First-principles data

## amorphous SiO2 with 4.1 OH per nm², reaction [CHO2]* + MoCl5 → Cl* + [CHO2]MoCl4 at a full inhibitor layer of HCOOH (bound by HCOOH + OH* → CHO2* + H2O; 4.1 per nm²), 1.45 nm² cell, gas at 10 Pa
transition-state theory on HSE06-D3(BJ)//r2SCAN+rVV10 results
remark: not checked against measurements; an unconfirmed saddle; one patch of a glass that a learned potential made; the slab has a lower form; with estimated vibrations
Arrhenius parameter Ea for the rate constant from the adsorbed state at 400 °C: 1.31 eV
log10 of the forward rate constant from the adsorbed state (s⁻¹) at 400 °C: 3.4
common logarithm of the rate coefficient for the reverse process (per second) at 400 °C: 7.0
log10 γ (γ = reaction probability per collision) at 400 °C: -7.5